With r²SCAN, we obtain for the (1 1 0) surface of fluorite-type PtSn2 (terminated by a half-occupied layer of PtSn2, with PtSn2 beneath) a work function of 4.42 eV.
With r²SCAN, we obtain for the (2 1 1) surface of cobalt triphosphide [Im-3, no. 204] (P-terminated, with 2 Co beneath) a work function of 4.67 eV.
With r²SCAN, we obtain for the (0 1 0) surface of Ba5Ti4MoO15 [Cmmm, no. 65] (terminated by a half-occupied layer of O, with BaTiO, 2 O and BaMoO beneath) a work function of 3.91 eV.
Calculations on the (1 0 0) surface of Hf2Zr2C3 [C2/m, no. 12] (C-terminated, with HfZr beneath) with r²SCAN yield a work function of 5.45 eV.
With r²SCAN, we obtain for the (0 0 1) surface of BaZn2Sn2 [P4/nmm, no. 129] (Zn-terminated, with 2 Sn beneath) a work function of 3.76 eV.
With r²SCAN, we obtain for the (001) surface of Tc2P3 [C2/m] (ending in TcP over P) a work function of 4.83 eV.
Calculations on the (20-1) surface of Nb15MoO41 [C2] (ending in O (out of 4 O) over Nb, half a plane of O, Nb, 2 O and NbO) with r²SCAN yield a work function of 5.27 eV.
With r²SCAN, we obtain for the (10-11) surface of GdZnTl [P63/mmc, no. 194] (Gd-terminated, with Zn beneath) a work function of 2.98 eV.
Calculations on the (1 0 0) surface of BaMg4Zn [Pmma, no. 51] (Mg-terminated, with Mg and Mg beneath) with r²SCAN yield a work function of 3.41 eV.
Calculations on the (10-10) surface of Ba4Nb3O12 [P63mc, no. 186] (terminated by a half-occupied layer of O, with Ba3Nb2O3 beneath) with r²SCAN yield a work function of 5.78 eV.
Calculations on the (1 0 1) surface of HfRh4Zn3 [P4/mmm, no. 123] (terminated by 2 Rh, with HfZn beneath) with r²SCAN yield a work function of 4.32 eV.
With r²SCAN, we obtain for the (001) surface of FeGa4Al [I4/mcm] (ending in 2 Ga over Fe) a work function of 4.37 eV.
Calculations on the (001) surface of SbTeSe3 [P21/m] (ending in half a plane of Se over Se and Sb) with r2SCAN+rVV10 yield a work function of 5.04 eV.
Calculations on the (001) surface of Mn2FeGe3 [Cmmm] (ending in half a plane of Ge over Mn2FeGe) with r²SCAN yield a work function of 4.94 eV.
Calculations on the (1 0 0) surface of CaV4O10 [Aem2, no. 39] (terminated by a half-occupied layer of O, with VO beneath) with r²SCAN yield a work function of 6.83 eV.
Calculations on the (10-10) surface of Ba5Ga2Al3Sn [P-6m2, no. 187] (terminated by 2 Ba, with 2 Al beneath) with r²SCAN yield a work function of 2.47 eV.
Calculations on the (0 0 1) surface of Zr3Cu4Si4 [Immm, no. 71] (ZrSi2-terminated, with Zr beneath) with r²SCAN yield a work function of 4.48 eV.
With r²SCAN, we obtain for the (0 0 1) surface of Pd5Ge [C2/m, no. 12] (terminated by a half-occupied layer of Pd, with Pd and Pd beneath) a work function of 4.80 eV.
Calculations on the (1 0 0) surface of AuSn [Pnma, no. 62] (Sn-terminated, with Au beneath) with r²SCAN yield a work function of 4.34 eV.
With r²SCAN, we obtain for the (100) surface of Sc2MgZr [P4/mmm] (ending in MgZr over 2 Sc) a work function of 3.30 eV.
With r²SCAN, we obtain for the (110) surface of Co4N [Pm-3m] (ending in 2 Co over Co2N) a work function of 4.50 eV.
With r²SCAN, we obtain for the (1 0 0) surface of L12 Cu3Zn (CuZn-terminated, with 2 Cu beneath) a work function of 4.33 eV.
With r²SCAN, we obtain for the (1 1 0) surface of MnGaSn [I4/mmm, no. 139] (Mn-terminated, with GaSn beneath) a work function of 3.77 eV.
With r²SCAN, we obtain for the (11-21) surface of Zr3Cu4Si2 [P-62m, no. 189] (terminated by 2 Si, with 2 Zr beneath) a work function of 4.28 eV.
Calculations on the (1 0 0) surface of Ta2Ge [Pnma, no. 62] (terminated by a half-occupied layer of Ge, with Ta beneath) with r²SCAN yield a work function of 4.50 eV.
Calculations on the (130) surface of W3CoB3 [Cmcm] (ending in 2 B over W2B) with r²SCAN yield a work function of 4.88 eV.
Calculations on the (1 1 0) surface of Heusler Fe2MnSi (Fe2MnSi-terminated, with Fe2MnSi beneath) with r²SCAN yield a work function of 4.71 eV.
With r²SCAN, we obtain for the (1 0 2) surface of Nb3O5 [Cc, no. 9] (Nb3O5-terminated, with Nb3O5 beneath) a work function of 4.16 eV.
Calculations on the (2 1 0) surface of La5Ir4Sn10 [P4/mbm, no. 127] (terminated by Sn (out of LaSn2), with LaIrSn (out of LaIr2Sn2), LaSn, LaSn (out of LaSn2) and Sn beneath) with r²SCAN yield a work function of 3.96 eV.
With r²SCAN, we obtain for the (0 0 1) surface of Y11In6Ge4 [I4/mmm, no. 139] (Ge-terminated, with YIn4 beneath) a work function of 3.68 eV.
Calculations on the (01-12) surface of Sc4Ir3Zn [R-3m, no. 166] (terminated by a half-occupied layer of IrZn, with 2 Sc beneath) with r²SCAN yield a work function of 3.49 eV.
With r2SCAN+rVV10, we obtain for the (0 0 1) surface of calcium diantimonide [P21/m, no. 11] (Sb-terminated, with Sb beneath) a work function of 4.99 eV.